Formula, System, Functional, Remark, "Core-level C 1s binding energy (from the vacuum level of the adsorbate-free surface, calibrated to one measured line) [eV]"
amorphous SiO2 with 4.1 OH per nm², "C atom (in a molecule with no bond to the surface; bonded to 3 H and C; one of 2 alike) of intact adsorbed SiMe3(NEt2), coverage 0.69 per nm²", HSE06 ΔSCF on r2SCAN+rVV10 geometries, "its lab check passed, but had no case like this; one small patch, and a learned potential made the glass; the surface is metastable, as it has a lower form; at best metastable, as a reacted form is lower", 290.74